DFT results

Formula & Symmetry & System & Theory & Result \\
\hline
Ru₄Sr₃O₁₂ & I4/mmm & - & DFT (r2SCAN) & density 6.07 g/cm³; energy above competing phases 57 meV/atom; cohesive energy 5.21 eV/atom; states at Fermi level 0.15 per eV per atom \\
Ba₂Ge₂BN & Imm2 & - & r2SCAN+rVV10 & density 4.96 g/cm³; energy above competing phases 28 meV/atom; cohesive energy 4.88 eV/atom; states at Fermi level 0.19 per eV per atom \\
InIrLa & Pnma & - & DFT (r2SCAN) & density 10.66 g/cm³; energy above competing phases -21 meV/atom; cohesive energy 5.26 eV/atom; states at Fermi level 0.59 per eV per atom \\
Ta₇B₂C₆ & P-3m1 & - & DFT (r2SCAN) & density 14.07 g/cm³; energy above competing phases 18 meV/atom; cohesive energy 8.27 eV/atom; states at Fermi level 0.32 per eV per atom \\
In₈Zn₈Sb₈HTe₈ & Cm & - & r2SCAN+rVV10 & density 5.69 g/cm³; cohesive energy 2.68 eV/atom; states at Fermi level 0.197 per eV per atom \\
Sm4Cd2PdPtO12 & P21/c & - & DFT (r2SCAN) & density 8.49 g/cm³; energy above competing phases 14 meV/atom \\
Gd₂KH₂Se₂ & P6₃/mmc & - & DFT (r2SCAN) & density 5.55 g/cm³; cohesive energy 4.08 eV/atom; states at Fermi level 0.277 per eV per atom \\
Ga₂Zr₉C₆ & C2/m & - & DFT (r2SCAN) & density 6.20 g/cm³; energy above competing phases 114 meV/atom; cohesive energy 6.84 eV/atom; states at Fermi level 0.34 per eV per atom \\
ReW₇Si₄ & P4mm & - & DFT (r2SCAN) & density 15.09 g/cm³; energy above competing phases 21 meV/atom; cohesive energy 7.00 eV/atom; states at Fermi level 0.22 per eV per atom \\
Sc₄Ge₇Cl & Cmcm & - & DFT (PBEsol) & density 5.58 g/cm³; energy above competing phases 38 meV/atom; states at Fermi level 0.34 per eV per atom \\
Ag3TeBr & P213 & - & r2SCAN+rVV10 & density 6.73 g/cm³; energy above competing phases 79 meV/atom; cohesive energy 2.85 eV/atom \\
Sb₄Te & P3m1 & - & r2SCAN+rVV10 & density 6.57 g/cm³; energy above competing phases 30 meV/atom; cohesive energy 2.75 eV/atom; states at Fermi level 0.35 per eV per atom \\
Al₆Cu₇Rh & R-3m & - & DFT (r2SCAN) & density 6.61 g/cm³; cohesive energy 4.23 eV/atom; states at Fermi level 0.223 per eV per atom \\
Sc₄Se₃SCl₄ & Cmm2 & - & r2SCAN+D4 & density 3.34 g/cm³; energy above competing phases 13 meV/atom \\
V₂ThSiCP & P4/mmm & - & DFT (r2SCAN) & density 7.62 g/cm³; energy above competing phases 186 meV/atom; cohesive energy 5.97 eV/atom; states at Fermi level 0.46 per eV per atom \\
PbCu₅MgCa₆P₅ & Amm2 & without spin polarization & r2SCANh & density 4.35 g/cm³ \\